DFT results

## La$_{2}$Ir$_{2}$I [P6$_{3}$/mmc, no. 194], neutral iridium antisite on the iodine site, 30-atom host supercell
PBE results
mean radial displacement of the defect's first coordination shell (positive outward): -0.353 angstrom
max. displacement of host atoms: 0.405 angstrom